gaseous SbMe3, name: trimethylantimony / ωB97X-D3(BJ) / Hirshfeld atomic charge of Sb 0.27 e / q_Hirshfeld per Me ligand -0.09 e
gaseous SbO2(OH)⁻, doublet, anion of: hydroxodioxoantimony / ωB97X-D3(BJ) / Hirshfeld atomic charge of Sb 0.38 e / minimum Hirshfeld atomic charge among terminal O atoms on the central Sb -0.56 e / highest Hirshfeld (stockholder) charge on a single-atom oxygen ligand of the antimony center -0.53 e / total Hirshfeld charge on the hydroxido ligand -0.29 e / unpaired spin population on antimony from Hirshfeld analysis 0.34 / lowest Hirshfeld atomic spin population of any monatomic O ligand on the central Sb 0.27
gaseous SbH2(tBu), name: (tert-butyl)dihydridoantimony / ωB97X-D3(BJ) / Hirshfeld atomic charge of Sb 0.18 e / Hirshfeld charge on each terminal H atom bonded to the central Sb -0.06 e / tBu group charge (Hirshfeld) -0.05 e
gaseous Sb(vinyl)Cl2⁻, doublet, anion of: dichloro(vinyl)antimony / ωB97X-D3(BJ) / Hirshfeld atomic charge of Sb 0.17 e / q_Hirshfeld(vinyl) -0.26 e / least positive Hirshfeld charge at a single Cl center -0.47 e / maximum Hirshfeld partial charge among the Cl atoms -0.43 e / unpaired spin population on antimony from Hirshfeld analysis 0.79 / Hirshfeld-integrated spin density ρs on the ethenyl group 0.11
gaseous SbOCl⁺, doublet, cation of: chlorooxoantimony / ωB97X-D3(BJ) / Hirshfeld atomic charge of Sb 1.00 e / Hirshfeld atomic charge of O -0.07 e / Hirshfeld atomic charge of Cl 0.07 e / unpaired spin population on antimony from Hirshfeld analysis 0.00 / unpaired spin population on oxygen from Hirshfeld analysis 0.94 / unpaired spin population on chlorine from Hirshfeld analysis 0.05
gaseous SbH2(vinyl), name: dihydrido(vinyl)antimony / ωB97X-D3(BJ) / Hirshfeld atomic charge of Sb 0.22 e / Hirshfeld charge on each terminal H atom bonded to the central Sb -0.06 e / q_Hirshfeld(vinyl) -0.11 e
gaseous SbBr⁺, doublet, cation of: antimony monobromide / ωB97X-D3(BJ) / Hirshfeld atomic charge of Sb 0.84 e / Hirshfeld atomic charge of Br 0.16 e / unpaired spin population on antimony from Hirshfeld analysis 0.88 / unpaired spin population on bromine from Hirshfeld analysis 0.12
gaseous SbO2F⁻, doublet, anion of: fluorodioxoantimony / ωB97X-D3(BJ) / Hirshfeld atomic charge of Sb 0.40 e / Hirshfeld charge q(O) per atom -0.53 e / Hirshfeld atomic charge of F -0.34 e / unpaired spin population on antimony from Hirshfeld analysis 0.33 / Hirshfeld ρs per O atom 0.32 / unpaired spin population on fluorine from Hirshfeld analysis 0.04